Calculated properties

Formula & System & Theory & Remark & Result \\
\hline
a-SiO2 slab with 4.1 surface OH per nm² & reaction C5H13O2Si* + H* → C3H8 + C2H6O2Si* at a full inhibitor layer of trimethoxy(propyl)silane (bound by Si(nPr)(OMe)3 + H* → SiC5H13O2* + CH4O; 2.8 per nm²), supercell area of 1.45 nm² & transition-state theory on r²SCAN+rVV10 & this method missed its lab check on layers' densities and losses; a higher saddle may lie on the way; one patch of a glass that a learned potential made; the slab has a lower form & Arrhenius activation energy of the forward reaction (250 °C) 2.50 eV; log10 of the prefactor of the forward reaction in s⁻¹ (250 °C) 12.6; log10 of the rate constant of the forward reaction in s⁻¹ (250 °C) -11.5; log10 of the reverse rate constant in s⁻¹ (250 °C) -20.7 \\
a-HfO2 slab with 6.7 surface OH per nm² & reaction CH3S* + H* → MeSH at a full inhibitor layer of methanethiol (bound by MeSH + OH* → CH3S* + H2O; 3.3 per nm²), supercell area of 1.19 nm² & transition-state theory on optB88-vdW//r²SCAN+rVV10 & r2SCAN+rVV10 missed its lab check on layers' densities and losses; an unconfirmed saddle; one patch of a glass that a learned potential made; with estimated vibrations & Arrhenius activation energy of the forward reaction (250 °C) 0.76 eV; log10 of the rate constant of the forward reaction in s⁻¹ (250 °C) 6.1; log10 of the reverse rate constant in s⁻¹ (250 °C) 12.3 \\
a-Al2O3 slab with 7.2 surface OH per nm² & reaction C2H5S* + H* → EtSH at a full inhibitor layer of ethanethiol (bound by EtSH + OH* → C2H5S* + H2O; 4.5 per nm²), supercell area of 1.11 nm² & transition-state theory on rev-vdW-DF2//r²SCAN+rVV10 & r2SCAN+rVV10 missed its lab check on layers' densities and losses; an unconfirmed saddle; one patch of a glass that a learned potential made; the slab has a lower form; with estimated vibrations & Arrhenius activation energy of the forward reaction (250 °C) 0.90 eV; log10 of the rate constant of the forward reaction in s⁻¹ (250 °C) 4.8; log10 of the reverse rate constant in s⁻¹ (250 °C) 12.3 \\
non-crystalline Si3N4 with 4.3 surface NH2 and 4.3 surface NH per square nanometer & reaction C4H11N* → C4H8 + H2N* + H* at a full inhibitor layer of butylamine (bound by BuNH2 → C4H11N*; 1.7 per nm²), supercell area of 1.16 nm² & transition-state theory on optB88-vdW//r²SCAN+rVV10 & r2SCAN+rVV10 missed its lab check on layers' densities and losses; its edge-sharing tetrahedra may be unusually reactive; one patch of a glass that a learned potential made; other bonds change too; the initial surface has a lower form; the slab has a lower form & Arrhenius activation energy of the forward reaction (250 °C) 1.11 eV; log10 of the rate constant of the forward reaction in s⁻¹ (250 °C) 2.1 \\
bare Mo(110) & reaction C6H13* → C6H12 + H* at a full inhibitor layer of hexanethiol (bound by HexSH → C6H13* + S* + ½ H2; 2.6 per nm²), 1.54 nm² cell & transition-state theory on r²SCAN+rVV10 & this method missed its lab check on layers' densities and losses & Arrhenius activation energy of the forward reaction (250 °C) 0.21 eV; log10 of the prefactor of the forward reaction in s⁻¹ (250 °C) 13.4; log10 of the rate constant of the forward reaction in s⁻¹ (250 °C) 11.3; log10 of the reverse rate constant in s⁻¹ (250 °C) 10.8; Arrhenius activation energy of desorption of the gaseous product (250 °C) 1.25 eV; log10 of the prefactor of desorption of the gaseous product in s⁻¹ (250 °C) 18.7 \\
bare (0001) face of ruthenium & reaction C5H9O2* → C4H9* + CO2 at a full inhibitor layer of pivalic acid (bound by tBuCOOH → C5H9O2* + ½ H2; 3.8 per nm²), supercell area of 1.57 nm² & transition-state theory on optB88-vdW//r²SCAN+rVV10 & r2SCAN+rVV10 missed its lab check on layers' densities and losses; a higher saddle may lie on the way; other bonds change too; with estimated vibrations & Arrhenius activation energy of the forward reaction (250 °C) 1.69 eV; log10 of the rate constant of the forward reaction in s⁻¹ (250 °C) -3.0; log10 of the reverse rate constant in s⁻¹ (250 °C) 9.2 \\
a-TiO2 slab with 4.1 surface OH per nm² & reaction C5H7O2* + H* → Hacac at a full inhibitor layer of acetylacetone (enol) (bound by Hacac + OH* → C5H7O2* + H2O; 2.0 per nm²), supercell area of 1.46 nm² & transition-state theory on HSE06-D3(BJ)//r²SCAN+rVV10 & r2SCAN+rVV10 missed its lab check on layers' densities and losses; a higher saddle may lie on the way; one patch of a glass that a learned potential made & Arrhenius activation energy of the forward reaction (250 °C) 0.28 eV; log10 of the rate constant of the forward reaction in s⁻¹ (250 °C) 10.3; log10 of the reverse rate constant in s⁻¹ (250 °C) 12.5 \\